Simulation summary

crystal & symmetry & case & method & remark & isotropic ²⁷Al HFCC [MHz] & b(²⁷Al) = (A_∥ − A_iso)/2 [MHz] \\
\hline
wurtzite aluminum nitride & P6_3mc & B incorporated on the Al sublattice complexed with C incorporated on the N sublattice, charge +2, spin 1/2, about Cs symmetry, nucleus: Al with 3 N at 1.85 to 1.89 Å and 1 C at 2.33 Å, 2.33 Å from the atom with the most spin, mean of 2 alike & PBEsol on HSE06 geometries & the isotropic part lacks core polarization & 23.4 & 7.12 \\
alpha-alumina & - & Ag interstitial, charge +2, spin 1/2, about Ci symmetry, nucleus: Al with 6 O at 1.82 to 1.99 Å, 3.71 Å from the atom with the most spin, mean of 2 alike & DD-PBE0 on HSE06 geometries & the isotropic part lacks core polarization & 1.40 & 0.89 \\